Simulation summary

formula	symmetry	theory	result
Sc₃CNHCl	P2/m, no. 10	r2SCAN+rVV10	mass per unit volume 3.51 g cm⁻³; formation energy with respect to competing phases 34 meV/atom; atomization energy per atom 5.67 eV per atom; density of states at the Fermi level 0.06 per eV per atom
La₂MnAlO₆	P2₁/c, no. 14	r2SCAN+U	mass per unit volume 6.56 g cm⁻³; formation energy with respect to competing phases 19 meV/atom
A15 Mo₃Ga	-	DFT-PBE	mass per unit volume 9.71 g cm⁻³; formation energy with respect to competing phases -122 meV/atom; atomization energy per atom 5.55 eV per atom; density of states at the Fermi level 0.48 per eV per atom
Mn₃Fe₅Co₈	Pm3̄m, no. 221	DFT-r2SCAN	mass per unit volume 8.27 g cm⁻³; formation energy with respect to competing phases -2 meV/atom; atomization energy per atom 4.65 eV per atom; density of states at the Fermi level 0.18 per eV per atom
Ta5In	P4/mmm	DFT-PBE	mass per unit volume 15.01 g cm⁻³; atomization energy per atom 7.12 eV per atom; density of states at the Fermi level 0.80 per eV per atom
KSnSb	P6₃mc, no. 186	rev-vdW-DF2	mass per unit volume 4.24 g cm⁻³; formation energy with respect to competing phases -46 meV/atom
CuBe₃	P3m1, no. 156	DFT-PBE	mass per unit volume 4.27 g cm⁻³; formation energy with respect to competing phases 39 meV/atom; atomization energy per atom 3.75 eV per atom; density of states at the Fermi level 0.22 per eV per atom
Ta2H	R3	DFT-r2SCAN	mass per unit volume 15.51 g cm⁻³; formation energy with respect to competing phases 57 meV/atom; atomization energy per atom 6.21 eV per atom; density of states at the Fermi level 0.82 per eV per atom